[r2SCAN meta-GGA] Ta substituting for Si at the (211) twin boundary in C11b WSi2, substitutional at the most open Si site, one solute per 0.85 nm² (remark: not checked against measurements): segregation energy from a substitutional site in bulk WSi2 (negative if bound) = -3.10 eV